a Si vacancy with added 2 H near the interface of SiO2 on Si(001) (model 3) (3.4 Å deep in Si, measured from interface 1) was studied in r2SCAN (remark: one site in one model; shallow levels aren't counted), where its equilibrium trap charge state with E_F at E_v of Si equals 0.00 e and its most stable charge state for a Fermi level at the Si conduction-band edge equals -1 e.